Ti₇Al₂₄Sb (#123) by DFT-r2SCAN => magnetization M 0.00 Bohr magnetons per atom
PdPt8Sn7S8 (P1) by DFT-r2SCAN => magnetization M 0.00 Bohr magnetons per atom
Sc₇In₈TiSe₁₆ (#12) by HSEsol => magnetization M 0.03 Bohr magnetons per atom
gallium orthoarsenate (#65) by DFT-r2SCAN => magnetization M 0.00 Bohr magnetons per atom
TiIrZn₂ (#225) by DFT-r2SCAN => magnetization M 0.00 Bohr magnetons per atom
BaNd₂CoO₅ (#71) by r2SCAN+U (remark: 4f moments left out) => magnetization M 0.00 Bohr magnetons per atom
HfRuGe₂ (#55) by DFT-PBEsol => magnetization M 0.00 Bohr magnetons per atom
C₂O₃F₂ (#19) by r2SCAN+rVV10 => magnetization M 0.00 Bohr magnetons per atom
Pd₁₃S₂ (#2) by DFT-r2SCAN => magnetization M 0.00 Bohr magnetons per atom
WPt8 (I4/mmm) by DFT-r2SCAN => magnetization M 0.00 Bohr magnetons per atom
lutetium stannate (#227) by DFT-HSE06 => magnetization M 0.00 Bohr magnetons per atom
ZnGaPS (P3m1) by DFT-r2SCAN => magnetization M 0.00 Bohr magnetons per atom
Pb₂La₄I₃ (#164) by optB86b-vdW => magnetization M 0.00 Bohr magnetons per atom
CeNiSb2 (P4/nmm) by r2SCAN+rVV10 => magnetization M 0.00 Bohr magnetons per atom
Nb₁₁Al₄ (#10) by DFT-r2SCAN => magnetization M 0.00 Bohr magnetons per atom
Ca3PdGe3 (Cmcm) by r2SCAN+rVV10 => magnetization M 0.00 Bohr magnetons per atom
Nd₂CoMnO₆ (#14) by r2SCAN+U (remark: 4f moments left out) => magnetization M 0.60 Bohr magnetons per atom
Ba4Pd3Cu (Pmm2) by DFT-r2SCAN => magnetization M 0.00 Bohr magnetons per atom
TaNb₂Ru₃ (#51) by DFT-r2SCAN => magnetization M 0.00 Bohr magnetons per atom
orthorhombic yttrium molybdate (#60) by DFT-r2SCAN => magnetization M 0.00 Bohr magnetons per atom
Cu3Pd13S7 (R3m) by DFT-r2SCAN => magnetization M 0.00 Bohr magnetons per atom
potassium hexahydroxostannate (#148) by DFT-HSE06 => magnetization M 0.00 Bohr magnetons per atom
P₂Te₃ (#166) by r2SCAN+D4 => magnetization M 0.00 Bohr magnetons per atom
Ga₂GeTe₂ (#156) by r2SCAN+D4 => magnetization M 0.00 Bohr magnetons per atom
Nd₅Bi₄Te (#87) by r2SCAN+rVV10 (remark: 4f moments left out) => magnetization M 0.00 Bohr magnetons per atom
CaInI3 (Cmcm) by r2SCAN+rVV10 => magnetization M 0.00 Bohr magnetons per atom
Ti₄In₃ (#139) by DFT-r2SCAN => magnetization M 0.00 Bohr magnetons per atom
cesium tin triiodide (#62) by DFT-HSE06 => magnetization M 0.00 Bohr magnetons per atom
K₂Pt₃SnSe₆ (#164) by r2SCAN+rVV10 => magnetization M 0.00 Bohr magnetons per atom
half-Heusler titanium nickel tin (#216) by r2SCAN+rVV10 => magnetization M 0.00 Bohr magnetons per atom
CaGeSe₂ (#14) by r2SCAN+rVV10 => magnetization M 0.00 Bohr magnetons per atom
Ta₂MoIr (#131) by DFT-r2SCAN => magnetization M 0.00 Bohr magnetons per atom